Computed values

w-BN(112̄0) surface, 6.4 Å slab by HSE06@PBE → computed band gap 5.06 eV [expt.: bulk BN (hexagonal (h-BN), P63/mmc): band gap = 5.8 eV (reflection)]
Sn3GeS8 (P2/m) by r²SCAN+D3(BJ) (remark: doubtful) → directional harmonic mean hole mass ⟨1/mh*⟩⁻¹ 1.329 m₀
ordered In₀.₂₅Ga₀.₇₅Se, free-standing 2D crystal by PBE+D3(BJ) (remark: doubtful) → CBM depth below vacuum 3.99 eV
NiAs-type PtBi (P63/mmc), neutral Bi interstitial, 32-atom cell by LDA → electronic density of states near the Fermi level (within about 0.4 eV) 0.481 states/eV per atom
InGa₂PAs₂(112̄0) surface (P3m1, trigonal), 4.1 Å slab by r2SCAN → ionisation energy 5.55 eV
zincblende CdTe(110) surface, 9.2 Å slab by PBEsol → computed band gap 1.44 eV [expt.: bulk CdTe (cubic, F-43m): band gap = 1.45 eV]
YSi2TaO8 (I-4), neutral O vacancy (site 2 of 2), 24-atom cell by r2SCAN → displacement d_max of the most displaced host atom 0.221 Å
MoSSe (P3̄m1, trigonal), free-standing 2D crystal, 3L by PET-MAD-S 1.6+D3(BJ) (machine-learned potential) → cleavage energy 0.47 J m-2